Calculated properties

Q: What does TM give for the point defect Ca(Yb) in YbOs2 (P6_3/mmc) (1-in-12 replacement)?
A: The density of states within about 0.4 eV of the Fermi level is 0.952 states/eV per atom.

Task: estimate the r²SCAN+SOC result for La substituting for Ti in delta′-Ti2N (I41/amd) (1 in 20).
Answer: density of states within about 0.4 eV of the Fermi level 0.539 states/eV per atom

Q: What does DFT (r2SCAN) give for the point defect Ag(Au) in Sr3Pt7Au2 (C2/m) (1-in-6 replacement)?
A: The density of states within about 0.4 eV of the Fermi level is 0.485 states/eV per atom.

Q: What does DFT (PBEsol) give for Ba2OsRhO6 (R-3)?
A: The density of states within about 0.4 eV of the Fermi level is 0.451 states/eV per atom, the spin polarisation near the Fermi level is 27.86 % and the largest spin moment on one atom is 1.499 μB.

Q: What does r²SCAN+D3(BJ) give for the point defect Au(Mg) in CaMgAg4 (F-43m) (1-in-4 replacement)?
A: The density of states within about 0.4 eV of the Fermi level is 0.435 states/eV per atom.

Task: estimate the DFT (r2SCAN) result for Au3Ag4Sn2 (C2/m).
Answer: density of states within about 0.4 eV of the Fermi level 0.298 states/eV per atom

Task: estimate the hybrid DFT (HSE06) result for the point defect I(Te) in Sc7Te (Cmcm) (1-in-4 replacement).
Answer: density of states within about 0.4 eV of the Fermi level 0.833 states/eV per atom

Q: What does rev-vdW-DF2 give for Ta8PdIr23 (P4/mmm)?
A: The density of states within about 0.4 eV of the Fermi level is 0.394 states/eV per atom.